DFT (r2SCAN) run on Li4Pd5O12 [C2/c, monoclinic] finished: density = 5.52 g/cm³, cohesive energy = 3.95 eV/atom
LAK run on Sr3Ca3P4 [R32, rhombohedral] finished: density = 2.62 g/cm³
DFT (r2SCAN) run on Sc3Al [P63/mmc, hexagonal] finished: density = 3.08 g/cm³, energy above competing phases = -13 meV/atom, cohesive energy = 4.21 eV/atom, states at Fermi level = 0.84 per eV per atom
r2SCAN+U run on MoP2O7 [Pa-3, cubic] finished: density = 3.16 g/cm³
r2SCAN+rVV10 run on TlFeSe2 [C2/m, monoclinic] finished: density = 6.70 g/cm³, energy above competing phases = -71 meV/atom, cohesive energy = 3.63 eV/atom
DFT-PBE run on NaMn2O4 [C2/m, monoclinic] finished: density = 4.16 g/cm³, energy above competing phases = 50 meV/atom, cohesive energy = 4.75 eV/atom, states at Fermi level = 0.13 per eV per atom
DFT-PBEsol run on CoRhZn2 [Fm-3m, cubic] finished: density = 9.81 g/cm³, states at Fermi level = 1.24 per eV per atom
DFT (r2SCAN) run on Na4LiF5 [R-3m, rhombohedral] finished: density = 2.85 g/cm³, cohesive energy = 4.00 eV/atom
r2SCAN+rVV10 run on TmAgTe2 [P2/m, monoclinic] finished: density = 7.27 g/cm³, energy above competing phases = 31 meV/atom; vs lab value: TmAgTe2 (trigonal, CuScS2 type, P3m1): density 7.93 g/cm³ (X-ray)
DFT (r2SCAN) run on ZrCu4P3 [R-3m, rhombohedral] finished: density = 6.19 g/cm³, energy above competing phases = 8 meV/atom, cohesive energy = 4.45 eV/atom, states at Fermi level = 0.27 per eV per atom
DFT (r2SCAN) run on CeCoC2 [Amm2, orthorhombic] finished: density = 7.26 g/cm³, cohesive energy = 6.29 eV/atom, states at Fermi level = 0.57 per eV per atom
DFT-PBE run on CsNb(PO4)2 [C2/m] finished: density = 3.22 g/cm³, energy above competing phases = -26 meV/atom, cohesive energy = 5.72 eV/atom